DFT results

formula; space group; case; theory; remark; result
tetragonal Ba2Cu2CoO2Se2; No. 139; -; DFT-PBEsol; -; "density of states within about 0.2 eV of the Fermi level 0.449 states/eV per atom; spin polarisation near the Fermi level -56.30 %; shear modulus (Hill average) 38.35 GPa; Young's modulus (Hill average) 98.59 GPa; elastic constant C11 134.0 GPa; elastic constant C12 57.01 GPa"
ZnHfO3; Amm2; -; PBE0+SOC; without LO-TO splitting; top optical phonon 802 cm⁻¹
orthorhombic BAl3P3As; No. 25; -; hybrid DFT (HSE06); -; calculated smallest direct gap 1.576 eV
cubic NbCoSi; No. 216; -; AM05; -; "hole mass (harmonic mean over directions) 0.539 m_e; shear modulus (Hill average) 115.7 GPa; Young's modulus (Hill average) 293.0 GPa; elastic constant C11 366.8 GPa; elastic constant C12 129.9 GPa"
trigonal RbPbTlBr6; No. 149; biaxially strained by +0.75% in the (11-20) plane; GW (G0W0 from r²SCAN); -; calculated smallest direct gap 3.630 eV
hexagonal CdTi; No. 187; -; DFT-PBEsol; -; resistivity at 300 K 67 μΩ cm
rhombohedral MgCdZn2S4; No. 160; -3.6% strain along [11-20], no Poisson relaxation; B1WC; -; calculated band gap 2.6 eV
3C-SiC; F-43m; +2.25% shear strain between [110] and [001]; DFT-PBEsol; -; "energy relative to the unstrained cell 3.982 meV/atom; shear stress 5.484 GPa"